Computed values

r²SCAN gives fcc Cu Σ11 (113)[1-10] symmetric tilt grain boundary containing N solute (most stable interstitial site, one solute atom per 0.85 nm²) (remark: this method missed its lab check) a segregation energy from interstitial solution in bulk copper (negative when the solute is bound) of -0.61 eV.